Crystal, Space group, Case, Functional, Remark, Result
intermetallic RuIr5(100) surface, Cmmm, 3.8 Å film, hybrid DFT (HSE06), doubtful: it includes the strain energy of another functional's geometry, surface energy 3.43 J m-2
Sc5SnBi4, I4/m, "(001) surface, 8.9 Å film", DFT (LDA), doubtful: it includes the strain energy of another functional's geometry, surface energy 0.74 J m-2
protactinium arsenide (Pa3As4), I-43d, -, DFT (r2SCAN), -, lattice parameter a 8.563 Å
Fe2PtAl3, P4/mmm, -, DFT-PBEsol, without LO-TO splitting, ω_max(Γ) 377 cm⁻¹
intermetallic Sc4AgCu2Ga, R-3m, -, vdW-DF2, -, electronic density of states near the Fermi level (within about 0.2 eV) 0.935 states/eV per atom
yttrium nickel aluminum sulfide (Y3NiAlS7), P6_3, "point defect P_S (site 3 of 3), 1 in 14", r2SCAN0, doubtful, calculated max. energy gap near E_F 2.306 eV
Co2Pt, Pnma, "neutral Co vacancy (site 2 of 2), 24-atom cell", DFT (r2SCAN), -, electronic density of states near the Fermi level (within about 0.4 eV) 0.813 states/eV per atom; spin polarisation in the vicinity of the Fermi level -70.79 %; total magnetic moment per cell 32.72 μ_B; maximum atom-resolved spin moment 2.154 μ_B
Ba2Cd2Sb3, C2/m, "Ag substituting for Cd (site 1 of 2), 12.5% Ag", DFT (r2SCAN), -, lattice parameter a 18.31 Å; unit-cell parameter b 4.830 Å; unit-cell edge length c 13.56 Å; average of the 4 shortest interatomic distances from the doping site 2.943 Å; relative change in volume per atom -0.404 %